{"compound": "monoclinic HfO2(001) after fluorination, with 7.6 F atoms/nm² in bridge sites", "system": "surface Hf atom (bonded to 4 O and 2 F, and to F of the adsorbate; 0.9 Å below the adsorbate-free surface's top heavy atom) beside reacted MoF6 (split into F5Mo (on Hf and O) and F (on Hf)), coverage 0.95 per nm²", "method": "HSE06 ΔSCF on r2SCAN+rVV10 geometries", "remark": "its lab check passed, but had no case like this; one of several forms of this termination; the surface is metastable, as it has a lower form; other products may be lower; less sure for a transition metal in a compound", "core-level Hf 4f7/2 binding-energy shift (relative to the substrate's own line) [eV]": 0.80}
{"compound": "gas-phase insertion reaction of GeH2 with SiBr4 giving GeH2BrSiBr3", "method": "transition-state theory with Eckart tunneling on CCSD(T)//ωB97X-D3(BJ)", "remark": "the same calculation in ωB97M-V missed its lab check on rates; overstated, as the saddle lies below the reactants; may be far slower at low pressure; its basis overbinds saddles with such heavy atoms, so the barrier is probably too low", "log10 of the rate constant in cm³ molecule⁻¹ s⁻¹ (100 °C, high-pressure limit)": -14.2, "log10 of the rate constant in cm³ molecule⁻¹ s⁻¹ (200 °C, high-pressure limit)": -14.1, "log10 of the rate constant in cm³ molecule⁻¹ s⁻¹ (300 °C, high-pressure limit)": -14.0, "log10 of the rate constant in cm³ molecule⁻¹ s⁻¹ (400 °C, high-pressure limit)": -13.9}
{"compound": "SiO2 on Si(001)", "system": "Si atom (bonded to 3 O at 1.64 to 1.65 Å and 1 Si at 2.36 Å; 1.3 Å from the defect's centre; 1.0 Å into the amorphous SiO2 from the interface) at a regular Si-Si bond with added F (charge -1; 0.3 Å into the amorphous SiO2 from the interface) in a stack", "method": "PBEsol ΔSCF on HSE06 geometries", "remark": "atoms' shifts narrowly missed their lab check; one small model of the interface; the passivant doesn't stay bonded at the defect; the frozen core made Si's shifts 12% too large in test molecules", "core-level Si 2p binding-energy shift (relative to the same atom without the defect) [eV]": -0.43, "initial-state part of the Si 2p shift (relative to the same atom without the defect) [eV]": -0.42, "final-state (screening) part of the Si 2p shift (relative to the same atom without the defect) [eV]": -0.01}
{"compound": "Si(100)(2×1) with two H atoms per dimer (one on each Si)", "system": "etch step (*Si)2(*SiH)Si• + HBr(g) → (*Si)2(*SiH)SiBr + H(g) (the dangling bond taking Br from HBr), 1.18 nm² cell", "method": "RPBE//r2SCAN+rVV10", "remark": "r2SCAN+rVV10 missed its lab check on barriers; semilocal DFT tends to lower or remove radicals' barriers", "activation barrier (from the adsorbed state) [eV]": 0.67, "transition-state energy (relative to the separated reactants) [eV]": 0.60, "reverse barrier (from the adsorbed products) [eV]": 0.03, "overall barrier (largest rise from any state to a later one, desorption included) [eV]": 0.67}
{"compound": "As vacancy near the pseudomorphic Al0.25Ga0.75As/GaAs(001) interface", "system": "3.5 Å into the GaAs from interface 1, at a site bonded to 4 Ga", "method": "HSE06", "remark": "one site in one model", "net spin moment (charge state +3) [μB]": 0.00, "shortest distance across the vacancy, Ga-Ga (charge state +3) [Å]": 4.85}
{"compound": "InAlP2 (P-4m2) with Si on 12.5% of the Al sites (1.4×10²¹ cm⁻³)", "system": "ordered alloy, periodic array of neutral dopants, at the undoped r2SCAN lattice, no spin-orbit coupling", "method": "LAK on r2SCAN geometries", "remark": "the same calculation in HSE06 missed its lab check", "optical effective mass along c (undoped host with as many electrons in rigid bands) [m_e]": 0.409, "optical effective mass perpendicular to c (undoped host with as many electrons in rigid bands) [m_e]": 0.542}
{"compound": "gas-phase dissociative ionization e⁻ + Nb(tBu)Cl4 → Nb(tBu)Cl3⁺ + Cl + 2 e⁻", "method": "B2GP-PLYP-D3(BJ)//ωB97X-D3(BJ)", "remark": "not checked against measurements", "thermochemical threshold energy at 0 K [eV]": 9.96}
{"compound": "fluorinated anatase TiO2(101), with 5.2 terminal F and 5.2 bridging F per nm², after adsorbing 6.9 HF per nm²", "system": "reaction HF(g) → HF(surface, split or whole), 1.16 nm² cell", "method": "HSE06//r2SCAN+rVV10", "remark": "not checked against measurements; a rebuilt layer, which a real surface needn't reach", "mean reaction energy (from zero up to this coverage) [eV]": -0.65, "mean reaction energy (from 5.2 per nm² up to this coverage) [eV]": -0.64}
{"compound": "vapor-phase conversion of WO2Cl2 and SiH2I2 into WO2ClI and SiH2ClI by exchange of ligands", "method": "transition-state theory with Eckart tunneling on ωB97M-V//ωB97X-D3(BJ)", "remark": "not checked against measurements", "log10 of the rate constant in cm³ molecule⁻¹ s⁻¹ (100 °C, high-pressure limit)": -29.1, "log10 of the rate constant in cm³ molecule⁻¹ s⁻¹ (200 °C, high-pressure limit)": -26.2, "log10 of the rate constant in cm³ molecule⁻¹ s⁻¹ (300 °C, high-pressure limit)": -24.3, "log10 of the rate constant in cm³ molecule⁻¹ s⁻¹ (400 °C, high-pressure limit)": -23.0}
{"compound": "substitutional Ni on the Al site at the Σ3 (112)[1-10] symmetric tilt grain boundary of CsCl-type RhAl", "system": "substituting for Al 1.3 Å from the boundary plane, one solute atom per 0.87 nm²", "method": "r2SCAN", "remark": "not checked against measurements", "segregation energy from a substitutional site in bulk RhAl (negative if bound) [eV]": -0.25}
{"compound": "the reaction Ru(CH2CHCH2)2(cod)* → Ru(CH2CHCH2)(cod)* + CH2CHCH2* on Ru(0001) precovered with 7.5 O per nm²", "system": "1.59 nm² cell, cod: 1,5-cyclooctadiene", "method": "rev-vdW-DF2", "remark": "this method missed its lab check on clean surfaces' barriers; the saddle is mainly another motion than the bond's breaking", "activation barrier from the adsorbed reactant [eV]": 1.29}
{"compound": "Cu", "space_group": "Fm-3m", "system": "free-standing 1.14 nm thick (110) film, 9 atomic layers, with 5.5 F atoms/nm² adsorbed in an ordered layer on the top face, 300 K, current along [001]", "method": "r2SCAN", "remark": "not checked against measurements", "ballistic conductance per width [G₀/nm]": 11.6, "ballistic conductance per cross-sectional area [×10¹⁵ S/m²]": 0.793, "ratio to the bulk's ballistic conductance per area": 0.716, "ratio to the bulk's conductivity (at the same constant relaxation time)": 0.539, "ratio to the clean film's ballistic conductance (along the same crystal direction)": 0.823}
{"compound": "TiN(111) with a mixed O/OH termination (O:OH = 2:1) filling all sites of the next N layer", "system": "surface O atom (bonded to 3 Ti; 0.2 Å below the adsorbate-free surface's top heavy atom) beside the adsorbed product of the step O-H* + AlMe3 → O-AlMe2* + CH4, coverage 1.08 per nm²", "method": "r2SCAN+rVV10", "remark": "an idealized termination; the product may have lower forms", "shortest bond length O-Ti [Å]": 1.93, "longest bond length O-Ti [Å]": 1.97}
{"compound": "amorphous In-Ga mixed oxide with a molar In-to-Ga ratio of 3:1", "system": "H atom (neighbours Ga at 1.57 Å (which has 3 O), In at 2.37 Å (6 O); nearest O at 2.61 and 2.71 Å) at interstitial H (charge -1; as H on metal; nearest metals Ga at 1.6 Å, In at 2.4 Å, In at 3.1 Å, In at 3.3 Å and Ga at 3.6 Å)", "method": "HSE06 on r2SCAN geometries", "remark": "such values missed their lab check, which had only other elements; a learned potential made the glass; usually not the lowest form at this charge; includes a lasting rearrangement of the glass", "quadrupole coupling C_Q of ²H [MHz]": 0.072, "field-gradient asymmetry η": 0.12}
{"compound": "gaseous PhEt", "system": "name: ethylbenzene", "method": "G0W0@ωB97X-D3(BJ)//ωB97X-D3(BJ)", "remark": "not checked against measurements", "binding energy of occupied level 14 (counted from the highest, with levels of like energy grouped) [eV]": 20.7, "binding energy of occupied level 15 (counted from the highest, with levels of like energy grouped) [eV]": 23.2, "binding energy of occupied level 16 (counted from the highest, with levels of like energy grouped) [eV]": 24.7, "binding energy of occupied level 17 (counted from the highest, with levels of like energy grouped) [eV]": 26.5}
{"compound": "W", "space_group": "No. 229", "system": "zirconium atoms randomly occupying tungsten lattice sites, 12.0 per 100 lattice sites", "method": "PBEsol", "typical distance from Zr to the nearest Zr [Å]": 2.99, "typical distance from Zr to the nearest W [Å]": 2.75, "typical distance from W to the nearest W [Å]": 2.70}
{"compound": "tungsten on the gallium site with added fluorine near the interface of a-HfO2 on a-InGaZnO4", "system": "2.8 Å into the amorphous InGaZnO4 from interface 1", "method": "r2SCAN", "remark": "one site in one model; a lower state of another sort isn't counted; its depth differs with its charge; not checked against measurements", "binding energy (positive if bound) relative to interstitial F 5.0 Å into the amorphous InGaZnO4 (Fermi level at the VBM of amorphous InGaZnO4) [eV]": 0.67, "binding energy (positive if bound) relative to interstitial F 5.0 Å into the amorphous InGaZnO4 (Fermi level at mid-gap of amorphous InGaZnO4) [eV]": 0.67, "binding energy (positive if bound) relative to interstitial F 5.0 Å into the amorphous InGaZnO4 (Fermi level at the CBM of amorphous InGaZnO4) [eV]": 0.67}
{"compound": "tetragonal P42/nmc HfO2 co-doped with La on 12.5% of cation sites and F on 6.25% of anion sites", "system": "stress-free, one quasi-random Hf28La4O60F4 cell", "method": "LDA", "remark": "not checked against measurements; the tetragonal cell is distorted, and is tetragonal only on average", "mean optical permittivity": 5.01}
{"compound": "elementary step MoI4* → MoI3* + I* on the Si termination of tetragonal MoSi2(112) at 7.3 nm⁻² H precoverage", "system": "1.24 nm² cell", "method": "RPBE//rev-vdW-DF2", "remark": "the surface itself rearranges; the layer rearranges into a higher form than its reference, and a lower one may exist; it may split as it lands", "activation barrier from the adsorbed reactant [eV]": 0.17}
{"compound": "an S vacancy with added 2 F near the interface of amorphous HfO2 on monolayer MoS2", "system": "1.5 Å into the monolayer MoS2 from interface 1", "method": "TASK", "remark": "one site in one model; the same calculation in HSE06 missed its lab check", "transition level above valence band of monolayer MoS2 (0/-1) [eV]": 1.51}
{"compound": "α-cristobalite SiO2(101) surface with 4.9 Si-CH3 groups per nm²", "system": "etch step (*O)3Si(CH3) + HCl(g) → (*O)2SiCl(CH3) + *OH (HCl breaking the Si-O back bond), 1.63 nm² cell", "method": "r2SCAN+rVV10", "change in the cell's outward dipole (with the products adsorbed, from the surface before the step) [e Å]": -0.19}
{"compound": "gaseous Si(OMe)3(dmp)", "system": "name: (3-dimethylaminopropyl)trimethoxysilane", "method": "binary-encounter-Bethe (BEB) theory on G0W0 levels//ωB97X-D3(BJ)", "remark": "not checked against measurements", "total electron-impact ionization cross section at 70 eV [Å²]": 35.0, "total electron-impact ionization cross section at 100 eV [Å²]": 34.3, "total electron-impact ionization cross section at 200 eV [Å²]": 27.5, "total electron-impact ionization cross section at 500 eV [Å²]": 16.3, "total electron-impact ionization cross section at 1000 eV [Å²]": 9.90}
{"compound": "amorphous In-Ga-Zn oxide (In:Ga:Zn = 5:1:6)", "system": "In atom (bonded to 7 O; 3.95 Å from the defect) at an O vacancy with one H 2.5 Å away (charge -1; as H on metal; the missing O was bonded to 3 In; the metals nearest to the vacant site are In at 1.9 Å, In at 2.2 Å, In at 2.4 Å, In at 2.5 Å and Ga at 3.6 Å)", "method": "HSE06 on r2SCAN geometries", "remark": "such values missed their lab check, which had only other elements; a learned potential made the glass; it may ionize in a larger cell; metals trap two of the electrons, and in HSE06 such forms are almost never as stable as charge +1; includes a lasting rearrangement of the glass", "quadrupole coupling C_Q of ¹¹⁵In [MHz]": -183}
{"compound": "reaction AlCpCl2* → AlCpCl* + Cl* on Al/Cu-terminated η2-CuAl(001) (axes b < c < a)", "method": "r2SCAN+rVV10//rev-vdW-DF2", "remark": "the same calculation in rev-vdW-DF2 missed its lab check; the top lies below the separated reactants or products", "activation barrier from the adsorbed reactant [eV]": 0.33, "energy of the transition state relative to the gas-phase reactant [eV]": -1.94}